Computed values

With LAK on r²SCAN geometries, we obtain for an O atom (bonded to 2 Ga and 1 Zn at 1.78 to 1.98 Å) in low-density amorphous structure of InGaZnO4 at 4.75 grams per cubic centimetre (quenched sample no. 7, free of defects) (remark: such values missed their lab check; a learned potential made the glass; the sign means little, as η is near 1) a ¹⁷O quadrupole coupling C_Q (eQV_zz/h) of -4.27 MHz.